DFT results

## zincblende InSb in F-43m, Gd substitutional on In, 25% Gd doping
HSE06+SOC results
calculated max. energy gap near EF: 0.958 eV
calculated energy separation between the highest filled and lowest empty states: 0.958 eV
cell spin magnetic moment: 6.954 μB
maximum site-projected spin moment: 6.879 μB
maximum absolute local orbital moment: 0.001 μB
measured: undoped InSb (ZnS type, F-43m): band gap 0.17 eV (298 K)